We ran r²SCAN linear response on LiVF3 (lithium vanadium fluoride) [R-3, No. 148] (transition: Néel) and found that its Weiss constant θ from linear-response Jij is -577 K, its linear-response magnon bandwidth W is 99 meV and its linear-response magnon speed is 31.3 km s⁻¹.

When BaOs4As12 [Im-3] is calculated with r2SCAN, the total magnetic moment per atom is 0.00 Bohr magnetons per atom.

We ran r2SCAN on intermetallic EuYbGa4 [P-6m2, No. 187] and found that its G is 45 GPa and its modulus of elasticity in tension is 107 GPa.

When Fe2Ga5 [I4/mmm] is calculated with r2SCAN, the largest local moment is 2.71 μB, the magnetization is 0.54 T, the abs(P(EF)) is 23 % and the E(lowest non-FM order) − E(FM) is 14 meV per magnetic atom.